Simulation summary

When the reaction [C4H10O3P]* + Ru(dmbd)(CO)3 → [C4H10O3P]Ru(dmbd)(CO)2* + CO (Ru(dmbd)(CO)3 = tricarbonyl(2,3-dimethylbutadiene)ruthenium) at a full inhibitor layer of butylphosphonic acid (bound by BuPO3H2 + OH* → PC4H10O3* + H2O; 3.4 per nm²), less one molecule per cell, on amorphous SiO$_{2}$ with 4.1 OH per 100 Å² of surface (10 Pa gas pressure, 1.45 nm² cell) is calculated with transition-state theory on rev-vdW-DF2//r²SCAN+rVV10 (remark: not checked against measurements; one patch of a glass that a learned potential made; the reference layer relaxed to a lower form; the slab has a lower form; with estimated vibrations), the Arrhenius activation energy of the gaseous product's desorption step, 250 °C is 0.17 eV and the log10(k$_{des}$/s⁻¹) of the gaseous product at 250 °C is 11.5. We ran r2SCAN on B segregated to the Σ3(110) twist grain boundary of bcc Mo (solute coverage of one atom per 0.84 nm²) (remark: this method missed its lab check) and found that its solute trapping energy at the most stable trap site relative to an interstitial site in bulk Mo, negative if trapped is -1.27 eV. We ran LAK on r²SCAN geometries on an O atom (bonded to 1 In, 1 Ga and 2 Zn; 2.93 Å from the defect) at an O vacancy holding one H (charge +1; as H on metal; the missing O was bonded to 2 In and 1 Zn; nearest metals In at 1.7 Å, In at 2.4 Å, Ga at 3.1 Å, Zn at 3.3 Å and In at 3.6 Å) in amorphous InGaZnO4 of low density (4.75 g/cm³) (remark: such values missed their lab check; a learned potential made the glass) and found that its electric quadrupole coupling constant C_Q of the O-17 nucleus is 2.95 MHz. We ran r²SCAN+rVV10 on the band of the bend of SiH bonded to Ge and two Si (2 modes per cell) at the reacting site after the step SiH3CH3(g) → SiH2CH3* + H* (at the two atoms of one dimer (bare Si and bare Ge)) on clean, 2×1-reconstructed (001) face of silicon (2.4 nm² per periodic cell) (remark: the product may have lower forms) and found that its intensity-weighted mean harmonic frequency is 618 cm⁻¹ and its ν̃_harm with H replaced by ²H is 459 cm⁻¹. We ran ωB97M(2)//PBE0-D3(BJ) on the gas-phase reaction Ge(NMe2)4 → GeH(NMe2)3 + MeN=CH2 (remark: not checked against measurements) and found that its enthalpy of activation at 298 K (one step) is 310.6 kJ/mol. We ran optB88-vdW//r²SCAN+rVV10 on the reaction [C5H7O2]* + HfCp(NMe2)3 → NMe2* + [C5H7O2]Hf(C5H5)(NMe2)2 (HfCp(NMe2)3 = (cyclopentadienyl)tris(dimethylamido)hafnium) at a full inhibitor layer of acetylacetone (enol) (bound by Hacac + NH2* → C5H7O2* + NH3; 3.4 per nm²) on a-Si$_{3}$N$_{4}$ with an areal density of 4.3 per nm² for NH$_{2}$ and 4.3 per nm² for NH (in-plane cell area 1.16 nm²) (remark: not checked against measurements; a structure isn't fully relaxed; from a constrained structure, not a true saddle; its edge-sharing tetrahedra may be unusually reactive; one patch of a glass that a learned potential made; other bonds change too; the slab has a lower form) and found that its E$_{TS}$ − E(separated reactants) is 4.43 eV and its E$_{TS}$ − E$_{IS}$, with the adsorbed state as initial state (IS) is 5.30 eV. When an antimony substitutional on carbon in 4H-SiC (space group P6$_{3}$mc) (4H, hex. C site, net charge +1, 1E+20 defects/cc, excl. free-carrier scattering, orientation avg.) is calculated with PBEsol (partly with r²SCAN force constants) + T-matrix and Boltzmann transport (remark: the same calculation in r2SCAN missed its lab check on dopants that give free carriers; the defect's scattering is probably a little low; from a small supercell, whose images affect the defect strongly), the phononic thermal conductivity k$_{ph}$ at 200 K is 199 W/(m K), the phononic thermal conductivity k$_{ph}$ at 400 K is 108 W/(m K) and the phononic thermal conductivity k$_{ph}$ at 600 K is 77.5 W/(m K). We ran PBEsol on a hydrogen interstitial in alpha-Al$_{2}$O$_{3}$ (space group R-3c) (in the lowest-energy configuration along its migration path) (remark: not checked against measurements) and found that its lowest of the three principal elastic dipole components, charge +1, Fermi level pinned to the VBM (positive = lattice dilation) is -0.8 eV, its elastic dipole P$_{mid}$ (intermediate eigenvalue, positive for outward expansion of the crystal), charge +1, E$_{F}$ = VBM is 3.3 eV and its highest principal component of the elastic dipole tensor, P$_{max}$ (charge state +1, Fermi level at the valence band maximum, positive for expansion of the host) is 10.3 eV.